K₃Sr₂AmO₆ (C2/m) was studied in r2SCAN meta-GGA, where its electron occupation of the 2p subshell per oxygen atom equals 5.0 and its centre of gravity of the occupied O 2p states with respect to the top of the valence band equals -1.93 eV.

Within r2SCAN meta-GGA, Nb₂VCo₉ (P4/mmm) (remark: metallic, and in good metals electrons carry most of the heat) is found to have a Pugh's ratio B/G of 2.11, a speed of longitudinal sound waves of 6.38 km s⁻¹, a shear sound velocity of 3.44 km s⁻¹, an average elastic wave velocity vm of 3.84 km s⁻¹, a characteristic Debye temperature Θ of 506 K and a minimum phonon thermal conductivity of 1.4 W m⁻¹ K⁻¹.

Within HSE06 hybrid DFT, K2NaPaSe4 (P2/m) is found to have a computed VBM–CBM gap of 2.3 eV.

Sc₂MgPt (P4/mmm) was studied in r2SCAN meta-GGA, where its bulk modulus equals 76 GPa.

TaNiB (Cmcm) was studied in r2SCAN meta-GGA, where its real part ε1 of the complex permittivity for 633 nm light equals 7.1 and its dielectric loss factor ε″ at 633 nm wavelength equals 24.

MnNbS₅ (P2₁/m) was studied in r2SCAN+rVV10, where its 46 component of the elastic stiffness tensor in Voigt notation equals -12.9 GPa.

Within r2SCAN+rVV10, ZnAl₂Te₄ (P4̄2m) is found to have an Al–Te nearest-neighbor distance of 2.64 Å and a Zn–Te nearest-neighbor distance of 2.65 Å.

Within r2SCAN+rVV10, Li₂LaYTe₄ (P2/m) is found to have a Li–Te nearest-neighbor distance of 3.01 Å, an Y–Te nearest-neighbor distance of 3.09 Å and a La–Te nearest-neighbor distance of 3.19 Å.